4H-SiC, B substituting for Si complexed with interstitial C, 4H polytype, charge 0, spin 1/2, on the hexagonal site of Si, about Cs symmetry, nucleus: C with 1 C at 1.52 Å and 3 Si at 1.84 to 1.94 Å, 1.52 Å from the atom with the most spin by r²SCAN on HSE06 geometries (remark: in a test radical the isotropic part was over 25% off the all-electron value) -> A_iso(¹³C) -22.3 MHz, dipolar part of the ¹³C hyperfine interaction, (A∥ − A_iso)/2 -0.69 MHz